With DFT (r2SCAN), we obtain for SrB3C3 [No. 223] a calculated VBM–CBM gap of 0.0 eV. Calculations on Ba2Sc2O5(101) [No. 123] with DFT (r2SCAN) yield a surface formation energy of 0.8 J/m2. Calculations on KNa2As [No. 225] (temperature: 300) with Boltzmann equation in PET-MAD, on a structure that the potential relaxed and DFT didn't yield an orientationally averaged κ_ph at T = 300 K from the BTE with MLIP force constants of 0.91 W/mK, a largest eigenvalue of the κ_l tensor at 300 K (MLIP + BTE) of 0.91 W/mK, a lattice contribution to the thermal conductivity at 300 K, minimized over direction (Boltzmann equation, ML interatomic potential) of 0.91 W/mK, a ratio of maximum to minimum directional lattice thermal conductivity at 300 K from the Boltzmann transport equation with a machine learning interatomic potential of 1.00, a mean phonon thermal conductivity κ_ph at 300 K for isotopically pure material (Boltzmann transport, machine-learned force field) of 0.91 W/mK and a mean frequency-normalised phonon linewidth at 300 K from MLIP-based Boltzmann transport of 7.24 %. With DFT (r2SCAN), we obtain for RbBaBi [No. 129] a mean atomic volume of 54 Å³/atom. Calculations on Cs2NiO4 [Pnma] (temperature: 600, bands: hse06, carriers: holes, doping: 19) with strained cells' levels (r2SCAN, without spin-orbit coupling) yield a valence-band deformation potential of 0.6 eV. Calculations on Cd4BeTe5 [I-4] with hybrid DFT (HSE06) yield a calculated VBM–CBM gap of 2.0 eV. Calculations on Na2MgNbS2F3 [P-6m2] with hybrid DFT (HSE06) yield a calculated min. direct gap of 0.73 eV. With r2SCAN+U, we obtain for CuMo2O7 [No. 13] a ΔH_f of -1.6 eV/atom. Calculations on orthorhombic potassium metaniobate with r2SCAN+rVV10 yield a density of 4.65 g/cc, an energy above the convex hull of competing phases of -90 meV/atom and a cohesive energy per atom of 6.06 eV/atom. Measurements on it find a density of 4.64 g/cm³ (rhombic). With strained cells' stresses (r2SCAN+rVV10), we obtain for InSbS [C2/m] a longitudinal elastic constant supplied to AMSET of 35 GPa. Calculations on CaLa4N4 [I4/m] with DFT (r2SCAN) yield a density of 5.91 g/cc, an energy above the convex hull of competing phases of 33 meV/atom, a cohesive energy per atom of 5.43 eV/atom and an electronic density of states at the Fermi level N(E_F) of 0.26 per eV per atom. With Boltzmann equation in r2SCAN+U, we obtain for delafossite AgCoO2 [R-3m] (temperature: 300) an average lattice thermal conductivity at 300 K from the Boltzmann transport equation with r2SCAN+U of 79.27 W/mK, a smallest eigenvalue of the κ_lat tensor (r2SCAN+U, T = 300 K) of 42.38 W/mK, a lattice thermal conductivity anisotropy κ_max/κ_min at 300 K (r2SCAN+U) of 2.3, a mean relative phonon linewidth at 300 K (r2SCAN+U) of 0.4 % and a κ_C/(κ_P + κ_C) at T = 300 K (r2SCAN+U phonon BTE) of 0.08 %.